Calculated properties

DFT-r2SCAN gives an N vacancy with added F near the interface of Si3N4 on the polar faces of GaN (1.2 Å into the amorphous Si3N4 from interface 1, the Ga face, (0001), of GaN against Si3N4) (remark: one site in one model; shallow levels aren't counted) a stable charge state q at E<sub>F</sub> = E<sub>V</sub> (GaN) of 2 e and a q(E<sub>F</sub> = E<sub>CBM</sub>), GaN of 0.00 e.

DFT-r2SCAN gives O_i near the Al<sub>2</sub>O<sub>3</sub>/GaN(0001) interface (2.9 Å into amorphous Al<sub>2</sub>O<sub>3</sub> from interface 2 (N face, (000-1), of GaN against Al<sub>2</sub>O<sub>3</sub>), bonded to 2 Al + 1 O at charge 0 and to 4 Al at charge -2) (remark: one site in one model; shallow levels aren't counted; its depth differs with its charge) a stable charge state q at E<sub>F</sub> = E<sub>V</sub> (GaN) of 0.00 e and a q(E<sub>F</sub> = E<sub>CBM</sub>), GaN of -2 e.